[PBEsol on HSE06 geometries] rutile TiO₂ (P4₂/mnm, tetragonal), magnesium–vacancy complex (Mg_Ti–V_O), charge -1, spin 1/2, about C1 symmetry, nucleus: Ti with 6 O at 1.88 to 2.02 Å, 2.93 Å from the atom with the most spin: N↑ − N↓ in the atom's Voronoi cell = 0.090 electrons
[r²SCAN on HSE06 geometries] 4H-SiC, phosphorus replacing silicon next to vanadium replacing silicon, 4H polytype, charge +1, spin 1/2, on the quasi-cubic site of Si and the quasi-cubic site of Si, about C1 symmetry, nucleus: Si with 4 C at 1.88 to 1.89 Å, 3.06 Å from the atom with the most spin: N↑ − N↓ in the atom's Voronoi cell = 0.010 electrons